At the r²SCAN+U level, La$_{2}$Ni$_{2}$O$_{7}$ (Fd$\bar{3}$m) shows a net magnetization of 0.00 μB per atom.